Computed values

Compound, Space group, Method, Remark, Result
CoNiSc₃, "Pmmn, no. 59", r²SCAN, -, elastic constant C44 22.0 GPa; elastic constant C55 21.2 GPa; elastic constant C66 44.7 GPa
NiO₆TeZn₂, "C2/c, no. 15", r2SCAN+U, elastically unstable, elastic constant C44 70.5 GPa; elastic constant C55 48.2 GPa; elastic constant C66 -22.1 GPa; elastic constant C15 -13.7 GPa; elastic constant C25 -3.8 GPa; elastic constant C35 -41.9 GPa
AlCuGa₂Ir₂Zr₃, "Amm2, no. 38", r²SCAN, -, elastic constant C44 81.7 GPa; elastic constant C55 102 GPa; elastic constant C66 97.6 GPa
YWC2, Pnma, r²SCAN, -, elastic constant C44 120 GPa; elastic constant C55 137 GPa; elastic constant C66 127 GPa
PdSnTe4, P2/m, r2SCAN+rVV10, -, elastic constant C11 56.7 GPa; elastic constant C12 39.8 GPa; elastic constant C13 49.7 GPa; elastic constant C22 108 GPa; elastic constant C23 37.8 GPa; elastic constant C33 103 GPa
AsBBa₃O₃, "P6₃/mmc, no. 194", r²SCAN, -, elastic constant C11 112 GPa; elastic constant C12 37.4 GPa; elastic constant C13 26.3 GPa; elastic constant C33 60.5 GPa; elastic constant C44 25.1 GPa
GaMn₂Zn₅, "Pbam, no. 55", r²SCAN, -, elastic constant C11 162 GPa; elastic constant C12 45.3 GPa; elastic constant C13 59.6 GPa; elastic constant C22 192 GPa; elastic constant C23 60.0 GPa; elastic constant C33 152 GPa
La₈Sb₃SnTe₄, "R3̄m, no. 166", r2SCAN+rVV10, -, elastic constant C11 98.2 GPa; elastic constant C12 29.9 GPa; elastic constant C13 44.4 GPa; elastic constant C33 79.8 GPa; elastic constant C44 48.8 GPa; elastic constant C14 -21.4 GPa
AlVZr, "Imma, no. 74", r²SCAN, -, elastic constant C11 162 GPa; elastic constant C12 64.9 GPa; elastic constant C13 82.8 GPa; elastic constant C22 216 GPa; elastic constant C23 74.1 GPa; elastic constant C33 195 GPa
MgO₈Ti₃Zn₂, "C2/m, no. 12", r2SCAN+U, -, elastic constant C44 63.5 GPa; elastic constant C55 64.7 GPa; elastic constant C66 73.4 GPa; elastic constant C15 -10.1 GPa; elastic constant C25 20.6 GPa; elastic constant C35 -4.0 GPa
B₂CrHf, "Amm2, no. 38", r²SCAN, -, elastic constant C11 556 GPa; elastic constant C12 101 GPa; elastic constant C13 113 GPa; elastic constant C22 440 GPa; elastic constant C23 163 GPa; elastic constant C33 394 GPa
Ca3Cu2Sn4, C2/m, r²SCAN, -, elastic constant C44 30.7 GPa; elastic constant C55 15.5 GPa; elastic constant C66 43.0 GPa; elastic constant C15 2.7 GPa; elastic constant C25 12.1 GPa; elastic constant C35 -2.4 GPa
Ga₄La₂Ni₃Rh, "P4̄m2, no. 115", r²SCAN, -, elastic constant C11 164 GPa; elastic constant C12 75.2 GPa; elastic constant C13 96.9 GPa; elastic constant C33 142 GPa; elastic constant C44 45.6 GPa; elastic constant C66 23.6 GPa
CuH₂C₁₀O₄F₁₂, "P1̄, no. 2", r2SCAN+rVV10, -, elastic constant C11 14.1 GPa; elastic constant C12 12.3 GPa; elastic constant C13 7.9 GPa; elastic constant C22 18.7 GPa; elastic constant C23 5.1 GPa; elastic constant C33 47.4 GPa
Cr₂GaO₈Rb, "C2/m, no. 12", r²SCAN, -, elastic constant C11 48.7 GPa; elastic constant C12 25.9 GPa; elastic constant C13 7.6 GPa; elastic constant C22 136 GPa; elastic constant C23 25.9 GPa; elastic constant C33 47.0 GPa
Ni₉Sb₂Si, "P4/mmm, no. 123", r²SCAN, -, elastic constant C11 295 GPa; elastic constant C12 152 GPa; elastic constant C13 158 GPa; elastic constant C33 286 GPa; elastic constant C44 92.9 GPa; elastic constant C66 93.1 GPa
CuF₅Sc, "C2/c, no. 15", r²SCAN, -, elastic constant C11 199 GPa; elastic constant C12 39.9 GPa; elastic constant C13 70.2 GPa; elastic constant C22 113 GPa; elastic constant C23 83.1 GPa; elastic constant C33 179 GPa
B₂Ba₂NiO₆, "C2/m, no. 12", r2SCAN+U, -, elastic constant C46 15.5 GPa
Sc4Bi2SbAs, P2/m, r2SCAN+rVV10, -, elastic constant C46 18.2 GPa
ordered Mg₄.₅Zn₀.₅Ga, "P4/mmm, no. 123", r²SCAN, -, elastic constant C11 72.9 GPa; elastic constant C12 33.8 GPa; elastic constant C13 34.8 GPa; elastic constant C33 70.9 GPa; elastic constant C44 30.1 GPa; elastic constant C66 30.5 GPa
SnTi₂V, "P4/mmm, no. 123", r²SCAN, -, elastic constant C11 150 GPa; elastic constant C12 82.9 GPa; elastic constant C13 86.1 GPa; elastic constant C33 218 GPa; elastic constant C44 77.1 GPa; elastic constant C66 79.9 GPa
H₈MnN₄Na₂, "P2₁/c, no. 14", r²SCAN, -, elastic constant C46 0.1 GPa
CuMgMn₄O₈, "P1, no. 1", r2SCAN+U, -, elastic constant C45 2.1 GPa; elastic constant C46 5.2 GPa; elastic constant C56 5.2 GPa
AgCuF₆Zn, "P3̄1c, no. 163", r²SCAN, -, elastic constant C11 119 GPa; elastic constant C12 76.2 GPa; elastic constant C13 51.8 GPa; elastic constant C33 63.8 GPa; elastic constant C44 17.7 GPa; elastic constant C15 4.7 GPa
RbCl3, Pnma, r2SCAN+rVV10, -, elastic constant C11 23.4 GPa; elastic constant C12 7.7 GPa; elastic constant C13 18.0 GPa; elastic constant C22 26.5 GPa; elastic constant C23 7.4 GPa; elastic constant C33 24.4 GPa
HfNbZn, "Amm2, no. 38", r²SCAN, -, elastic constant C11 167 GPa; elastic constant C12 117 GPa; elastic constant C13 113 GPa; elastic constant C22 187 GPa; elastic constant C23 74.7 GPa; elastic constant C33 212 GPa
Hf2AlB2, Cmmm, r²SCAN, -, elastic constant C44 170 GPa; elastic constant C55 200 GPa; elastic constant C66 147 GPa
In₄Pd₃RhSr₂, "P4̄m2, no. 115", r²SCAN, -, elastic constant C11 93.7 GPa; elastic constant C12 57.0 GPa; elastic constant C13 75.8 GPa; elastic constant C33 95.5 GPa; elastic constant C44 15.7 GPa; elastic constant C66 13.8 GPa
CuVZn₂, "P4/mmm, no. 123", r²SCAN, -, elastic constant C11 197 GPa; elastic constant C12 57.2 GPa; elastic constant C13 112 GPa; elastic constant C33 173 GPa; elastic constant C44 114 GPa; elastic constant C66 31.7 GPa
KS₈V₅, "Cm, no. 8", r²SCAN, -, elastic constant C44 45.8 GPa; elastic constant C55 35.8 GPa; elastic constant C66 44.3 GPa; elastic constant C15 0.9 GPa; elastic constant C25 6.3 GPa; elastic constant C35 12.5 GPa
Y3MgAl8, R3m, r²SCAN, -, elastic constant C11 138 GPa; elastic constant C12 53.2 GPa; elastic constant C13 48.8 GPa; elastic constant C33 151 GPa; elastic constant C44 45.3 GPa; elastic constant C14 14.3 GPa
B₂F₉O₆Tm₅, "C2/c, no. 15", r²SCAN, -, elastic constant C44 79.6 GPa; elastic constant C55 58.3 GPa; elastic constant C66 64.9 GPa; elastic constant C15 17.0 GPa; elastic constant C25 -12.5 GPa; elastic constant C35 -7.7 GPa